First-principles data

Within r2SCAN with HSE06 band edges, Ti at the Zr position in ferroelectric orthorhombic zirconium dioxide is found to have a zero-phonon transition energy for hole capture by the q = -1 defect of 4.01 eV, a Franck–Condon shift for hole capture at charge -1 of 0.90 eV, a mean energy of the phonons coupled to hole capture by a centre of charge -1 of 72 meV, a S (Huang–Rhys, lower bound) for h⁺ capture at q = -1 of 12.4, a classical nonradiative hole-trapping barrier (defect charge -1 before capture) of 2.71 eV and a PL band maximum ħω_max for radiative capture of a VBM hole in charge state -1 of 3.12 eV. AcHICl (space group R3m) was studied in r2SCAN+rVV10, where its geometric thickness of one layer (without vdW radii) equals 4.03 Å, its layer strain upon isolation from the bulk equals -0.2 %, its interlayer distance in the bulk crystal equals 7.06 Å and its minimum interatomic separation between neighbouring layers equals 3.95 Å. Mg at the Hf position adjacent to La at the Hf position in polar orthorhombic hafnia (space group Pca21) was studied in r²SCAN, where its metastable charge-state transition level (-/2-) referenced to the VBM equals 0.92 eV and its metastable charge-state transition level (2-/3-) referenced to the VBM equals 0.90 eV. A random alloy of Gd0.875Ca0.125TiO3 (space group Pnma) was studied in r2SCAN+U, where its volume per atom equals 11.8 Å^3/atom. an arsenic(III) oxide(30-1) slab (space group P21) (outermost layer O, subsurface O and AsO, from the bulk band edges) was studied in HSE06, where its electron affinity equals 2.25 eV. F at the S position in RbYS2 (space group R-3m) (under the most favorable growth conditions for the defect) was studied in r2SCAN+rVV10 with HSE06 band edges, where its energy of defect formation with the Fermi level at the gap centre equals -0.35 eV. Within r²SCAN, a LaPdAs2(001) slab (space group Cmcm) (outermost layer LaPdAs2, subsurface LaPdAs2) is found to have a directionally averaged tensile surface stress of 0.4 N/m. an IrP3O9(01-1) slab (space group P-1) (outermost layer O, subsurface P, from the bulk band edges) was studied in r²SCAN, where its electron affinity equals 5.17 eV. As on Si's site next to Hf on Si's site in α-quartz SiO2 (space group P3221) was studied in HSE06 (remark: As_Si–Hf_Si(-1) has rearranged away from the named sites; the host may rearrange around As_Si–Hf_Si(-1)), where its total magnetic moment in charge state -1 equals 0 μB. Al migration by the vacancy mechanism in InAlN2 (space group Pna21) (charge: 3, path: the easiest) was studied in r2SCAN on a learned potential's paths, where its migration barrier equals 3.18 eV. Zr at the In position adjacent to Ge at the In position in bixbyite indium(III) oxide was studied in HSE06, where its E_b (positive = bound) for Fermi level at the host's own trapped hole's level equals -0.29 eV, its E_b (positive = bound) for E_F = E_v + E_g/2 equals -0.29 eV, its E_b (positive = bound) for n-type limit, E_F = E_c equals -0.29 eV and its E_b (positive = bound) for neutral pair from neutral constituents equals -0.29 eV. an Ag2ZnSnTe3S(010) slab (space group Cm) (outermost layer half a layer of Ag, subsurface Te) was studied in r2SCAN+rVV10, where its workfunction equals 5.49 eV. Within r2SCAN+U, the (011) surface of K4Fe2O5 (space group P21/c) (ending in O over K) is found to have a sphere-integrated magnetic moment of the topmost iron atoms of 3.42 μB. Within PBE0, Ca at the Y position adjacent to Ca at the Y position in bixbyite yttria (remark: the host may rearrange around Ca_Y–Ca_Y(+1)) is found to have a charge-state transition level (+/0) referenced to the VBM of 0.77 eV. Be on B's site in Ba2MgB6O12 (space group R-3) (in the growth that favours it most) was studied in r2SCAN with HSE06 band edges (remark: further charges may be stable), where its energy of defect formation with the Fermi level at the gap centre equals 0.61 eV. A dilute As solute in Sn3Ge (space group P-4m2) was studied in r²SCAN (remark: it replaces Sn), where its dissolution enthalpy under solute-saturated conditions equals 0.30 eV and its volume change equals -4.6 Å³ per solute atom. F at the O position in AlV3O9 (space group C2/c) (8f site, fractional coordinates 0.17, 0.04, 0.85) was studied in r2SCAN with HSE06 band edges (remark: further charges may be stable), where its zero-phonon transition energy for hole capture by the q = 0 defect equals 2.78 eV, its Franck–Condon shift for hole capture at charge 0 equals 0.68 eV, its mean energy of the phonons coupled to hole capture by a centre of charge 0 equals 104 meV, its S (Huang–Rhys, lower bound) for h⁺ capture at q = 0 equals 6.6, its classical nonradiative hole-trapping barrier (defect charge 0 before capture) equals 1.60 eV and its PL band maximum ħω_max for radiative capture of a VBM hole in charge state 0 equals 2.09 eV. A dilute Ca solute in orthorhombic nickel germanide was studied in r²SCAN (remark: it replaces Ge), where its dissolution enthalpy under solute-saturated conditions equals 2.14 eV and its volume change equals 9.7 Å³ per solute atom. Mg at the Cu position in AgCuAl2O4 (space group P-6m2) (under the most favorable growth conditions for the defect) was studied in r2SCAN with HSE06 band edges, where its defect formation energy at the valence band maximum (q = +1) equals 1.51 eV and its defect formation energy at the valence band maximum (q = 0) equals 3.73 eV. Within r2SCAN+rVV10 with HSE06 band edges, interstitial Te in wurtzite MgTe (space group P63mc) (in the growth that favours it most) is found to have an energy of defect formation with the Fermi level at the gap centre of 1.58 eV. Within r²SCAN, the (110) surface of Ti7MoN8 (space group Fm-3m) (ending in half a plane of Ti4N4 over Ti3MoN4) is found to have an outward shift δz of outer N atoms with respect to mid-slab of -0.09 Å and an outward shift δz of outer Ti atoms with respect to mid-slab of -0.24 Å. Within r2SCAN+rVV10 with HSE06 band edges, a Ra interstitial in Ra2SrSe3 (space group P-3m1) is found to have a charge-state transition level (2+/+) referenced to the VBM of 2.60 eV, a charge-state transition level (2+/+) under the CBM of 0.36 eV, a charge-state transition level (+/0) referenced to the VBM of 2.71 eV and a charge-state transition level (+/0) under the CBM of 0.25 eV. Within r²SCAN, a Li3PrBi2(0001) slab (space group P-3m1) (outermost layer half a layer of Li, subsurface Li and Bi) is found to have a directionally averaged tensile surface stress of 0.0 N/m. a BaNd2NiO5(010) slab (space group Immm) (outermost layer 2 O, subsurface BaNd2NiO, from the bulk band edges) was studied in HSE06 (remark: 4f levels left out), where its electron affinity equals 2.53 eV.